First-principles data

We ran r²SCAN+rVV10 on NaO6SbTe in Pnn2 and found that its ΔH_f is -1.45 eV per atom. When Al2O4Sr (α, P21) is measured, the formation enthalpy is -2338.9 kJ/mol (298 K). We ran r²SCAN+rVV10 on Al2O4Sr in C2 and found that its ΔH_f is -3.36 eV per atom. We ran r²SCAN on B2IrW2 in Immm and found that its ΔH_f is -0.32 eV per atom. When Br6CsTa in R-3 is calculated with r²SCAN+rVV10, the ΔH_f is -1.36 eV per atom. When YCuO2 in P-6m2 is calculated with r²SCAN+U, the ΔH_f is -2.46 eV per atom. We ran r²SCAN on Li3Rh2 in P63/mmc and found that its ΔH_f is -0.14 eV per atom. When InO2Y in R3m is calculated with r²SCAN, the ΔH_f is -2.51 eV per atom. When Hf3LaO27Sr8V6 in P-31m is calculated with r²SCAN, the ΔH_f is -3.25 eV per atom. When PtSiS in R3 is calculated with r²SCAN+rVV10, the ΔH_f is -0.82 eV per atom. We ran r²SCAN on B10Dy3Fe2 in P2/m and found that its ΔH_f is -0.56 eV per atom. We ran r²SCAN+rVV10 on Au2CaSi2 in I4/mmm and found that its ΔH_f is -0.51 eV per atom. As measured, Cu2O4S (Fddd) has a formation enthalpy of -748 kJ/mol (298.15 K). When Cu2O4S in Fddd is calculated with r²SCAN+U, the ΔH_f is -1.10 eV per atom.